DFT results

AgInSeSO8 [Cm]; GAM; energy of mixing from AgInSe2O8 and AgInS2O8 in the C2/m structure: 4.752 meV/atom